With r2SCAN+rVV10, we obtain for calcium- and hafnium-codoped wurtzite AlN, with 8.33% and 8.33% of cation sites occupied, respectively ((0001) film at -2% biaxial strain, one quasi-random Al40Ca4Hf4N48 cell) an effective coordination number of N of 3.7 and an average bond length of N of 1.900 Å.

With r2SCAN ΔSCF, we obtain for an O atom (neighbours Ga at 1.87 Å (which has 4 O), Ga at 1.88 Å (4 O), In at 2.20 Å (5 O)) in low-density a-InGaZnO4 (ρ = 5.24 g/cm³) (defect-free, quenched sample 8) (remark: not checked against measurements; a learned potential made the glass) a ΔE_B(O 1s) with respect to the pristine-film O average of 0.62 eV.

Calculations on a-Ga2O3:O_i (charge -1, with O bonded to Ga at 2.01 Å, Ga at 2.01 Å, Ga at 2.02 Å, Ga at 2.02 Å) with r2SCAN (remark: a learned potential made the glass) yield a Bader effective charge of that O of -1.33 e.

Calculations on the Se_O defect in baddeleyite-type hafnium dioxide (in its lowest form at each charge) with DD-r2SCAN (remark: not checked against measurements) yield a (0/1-) charge transition level above the VBM of 6.07 eV, a pressure coefficient of ε(0/-1) − E_V of 26 meV/GPa and a pressure coefficient of the energy separation from the (0/-1) level up to the CBM of -18 meV/GPa.

With r2SCAN, we obtain for an extra Mo atom in amorphous La2O3 (charge +1, mean over cells' lowest sites) (remark: a learned potential made the glass; charge or spin leaves the guest in some cells) a Bader charge on the Mo atom of 0.94 e and a spin moment of the whole cell (N↑ − N↓) of 3 μ_B.

Calculations on the etch step (*O)3Si(OH) + HF(g) → (*O)2SiF(OH) + *OH (HF breaking the Si-O back bond, with a neighbouring group of the surface as the proton's relay) on a-SiO2 with a free-OH surface coverage of 1.4 groups/nm² (at the Si that starts bonded to O at 1.62, O at 1.63, O at 1.65 and O at 1.66 Å, whose 1.63 Å bond breaks, 1.45 nm² cell) with RPBE//r2SCAN+rVV10 (remark: not checked against measurements; one patch of a glass that a learned potential made; one site of one small amorphous model; the surface is metastable, as it has a lower form) yield a pre-reaction adsorption energy (negative = favorable) of -0.06 eV.

Calculations on the gas-phase reaction AlMe2(OiPr) + NH3 → AlMe(NH2)(OiPr) + CH4 with PBE0-D3(BJ) (remark: not checked against measurements; the barrier from the reactants' complex may be much higher) yield a ΔH‡ (298 K), one step, relative to separated reactants of 13.0 kJ/mol and an entropy of activation at 298 K and 1 bar (elementary step, from separated reactants) of -158 J/(mol K).

With DD-PBE0, we obtain for H at an interstitial site in amorphous In-Ga oxide (In:Ga = 1:2 at. ratio) (180-atom sample no. 3, Fermi level at the conduction band minimum, against ½H2) (remark: a learned potential made the glass; not checked against measurements) a formation energy E^f[X^q] of the lowest-energy site, q = +1 of -0.32 eV, a formation energy at the most stable site in charge state -1 (hydride only at charge -1) of 0.26 eV and an energy of formation at the most favourable site as a hydroxyl group with two neighbouring trapped electrons (charge -1) of -0.03 eV.

Calculations on the gas-phase reaction HfCl4(NMe3) → HfCl4 + NMe3 with ωB97M-V//PBE0-D3(BJ) (remark: not checked against measurements) yield a bond dissociation energy at 298 K (as an enthalpy) of 103.5 kJ/mol, a G(products) − G(reactants) at 298 K and 1 bar of 53 kJ/mol, a G(products) − G(reactants) at 500 K and 1 bar of 17 kJ/mol and a G(products) − G(reactants) at 700 K and 1 bar of -17 kJ/mol.

Calculations on Pb at the Σ7 (321)[-111] symmetric tilt grain boundary in fcc Au (substituting on the most open Au site, one solute atom per 0.95 nm²) with r2SCAN (remark: this method missed its lab check) yield a segregation energy relative to a substitutional site in bulk Au (negative = favorable segregation) of -0.60 eV.

Calculations on polar orthorhombic (Pca21) HfO2 with Ti on 18.8% of the cation sites (stress-free, one quasi-random Hf26Ti6O64 cell, uniform polarization reversal with the polar and spacer layers swapping roles) with r2SCAN+rVV10 yield a mean anion travel with respect to the cation sublattice of 0.508 Å and a Z* of an anion averaged over its travel of -1.95 e.

With RPBE//r2SCAN+rVV10, we obtain for the etch step (*Si)SiH2Cl + HF(g) → *SiH + SiH2ClF(g) (HF breaking the last Si-Si back bond) on (111) surface of silicon with one H atop every top-layer Si atom (1.15 nm² cell) (remark: not checked against measurements) a pre-reaction adsorption energy, negative for a bound state of -0.06 eV, a reaction energy from the separated reactants to the separated products of -1.25 eV, an energy change from the separated reactants to the products as adsorbed, desorption not included of -1.11 eV and a desorption energy (E_des) of the gas-phase product of -0.14 eV.